Within r2SCAN+rVV10, initially clean amorphous Al₂O₃ after adsorption of 9.9 HBr/nm² (1.11 nm² cell) (remark: a rebuilt layer, which a real surface needn't reach; from a provisional projection; one patch of a glass that a learned potential made) is found to have a mean O–Al back-bond ICOHP on the unmodified surface (bonds that stay intact, surface O later lifted and bonded to 1 added H) of -7.73 eV and an average ICOHP of the intact O–Al back bonds after modification for a lifted surface O atom bonded to 1 added H of -4.75 eV.